DFT results

r2SCAN+rVV10 predicts that wolframite indium niobate has a theoretical density of 6.27 g cm⁻³, an energy above the lowest-energy combination of other phases of -58 meV atom⁻¹ and a cohesive energy of 6.03 eV/atom.
DFT (r2SCAN) gives Zr<sub>2</sub>LuRbO<sub>6</sub> (space group R-3) a theoretical density of 4.72 g cm⁻³, an energy above the lowest-energy combination of other phases of 89 meV atom⁻¹ and a cohesive energy of 6.73 eV/atom.
DFT (r2SCAN) predicts that wurtzite GaN (space group P63mc) has a theoretical density of 6.09 g cm⁻³ and a cohesive energy of 4.44 eV/atom. Experiment gives it a density of 6.1 g/cm³ (wurtzite, 300 K) and a cohesive energy of 4.64 eV per atom (wurtzite).
r2SCAN+rVV10 predicts that CuBe2AlTe4 (space group Pmn21) has a theoretical density of 5.19 g cm⁻³, an energy above the lowest-energy combination of other phases of 19 meV atom⁻¹ and a cohesive energy of 3.60 eV/atom.